{"formula": "spinel Sn3N4", "sg": "Fd-3m", "xc": "HSE06", "optical dielectric constant": 6.73, "refractive index": 2.59, "Δn": 0.000, "reflectance in the transparent region below the gap": 0.197, "electronic polarisability [Å³ per formula unit]": 14.5}
{"formula": "RhFe₃Zn₂O₈", "sg": "R3̄m", "xc": "r2SCAN+U and HSE06", "optical dielectric constant": 5.01, "ionic part of the relative permittivity": 9.35, "refractive index": 2.24, "Δn": 0.105, "reflectance in the transparent region below the gap": 0.146, "electronic polarisability [Å³ per formula unit]": 20.7}
{"formula": "AuP₂O₆", "sg": "C2/c", "xc": "r2SCAN and HSE06", "optical dielectric constant": 2.83, "ionic part of the relative permittivity": 2.23, "refractive index": 1.68, "Δn": 0.240, "reflectance in the transparent region below the gap": 0.065, "electronic polarisability [Å³ per formula unit]": 11.7}
{"formula": "PtSe₂O₅", "sg": "C2/c", "xc": "HSE06", "optical dielectric constant": 4.01, "refractive index": 2.00, "Δn": 0.196, "reflectance in the transparent region below the gap": 0.111, "electronic polarisability [Å³ per formula unit]": 13.8}
{"formula": "AgGaCr2O8", "sg": "P-3", "xc": "r²SCAN", "remark": "has imaginary modes", "optical dielectric constant": 4.26, "refractive index": 2.07, "Δn": 0.232, "reflectance in the transparent region below the gap": 0.121, "electronic polarisability [Å³ per formula unit]": 20.0, "maximum polar LO phonon wavenumber [cm^-1]": 1041}
{"formula": "GdRbS₂", "sg": "R3̄m", "xc": "r2SCAN+rVV10 and HSE06", "optical dielectric constant": 4.39, "ionic part of the relative permittivity": 6.71, "refractive index": 2.09, "Δn": 0.208, "reflectance in the transparent region below the gap": 0.125, "electronic polarisability [Å³ per formula unit]": 14.0}
{"formula": "AlLi₃N₂", "sg": "Ia3̄", "xc": "HSE06", "optical dielectric constant": 4.13, "refractive index": 2.03, "Δn": 0.000, "reflectance in the transparent region below the gap": 0.116, "electronic polarisability [Å³ per formula unit]": 6.38}
{"formula": "ZnBeSi₂As₄", "sg": "I4̄", "xc": "r²SCAN", "optical dielectric constant": 10.3, "ionic part of the relative permittivity": 1.28, "refractive index": 3.21, "Δn": 0.037, "reflectance in the transparent region below the gap": 0.275, "electronic polarisability [Å³ per formula unit]": 29.1}
{"formula": "Zn2TeSe", "sg": "Cm", "xc": "r2SCAN and r2SCAN+rVV10", "optical dielectric constant": 7.19, "ionic part of the relative permittivity": 2.81, "refractive index": 2.68, "Δn": 0.007, "reflectance in the transparent region below the gap": 0.209, "electronic polarisability [Å³ per formula unit]": 16.2}
{"formula": "Mo₂CrAgO₈", "sg": "P3̄m1", "xc": "HSE06", "optical dielectric constant": 3.85, "refractive index": 1.96, "Δn": 0.145, "reflectance in the transparent region below the gap": 0.106, "electronic polarisability [Å³ per formula unit]": 20.4}
{"formula": "Ca(OH)2", "sg": "P-3m1", "xc": "HSE06", "optical dielectric constant": 2.49, "refractive index": 1.58, "Δn": 0.041, "reflectance in the transparent region below the gap": 0.050, "electronic polarisability [Å³ per formula unit]": 4.15, "measured": "refractive index 1.574 (at 589 nm), size of the birefringence 0.029 (portlandite, optically negative)"}
{"formula": "Tl₃AsO₄", "sg": "P6₃", "xc": "HSE06", "optical dielectric constant": 4.08, "refractive index": 2.02, "Δn": 0.045, "reflectance in the transparent region below the gap": 0.114, "electronic polarisability [Å³ per formula unit]": 20.8}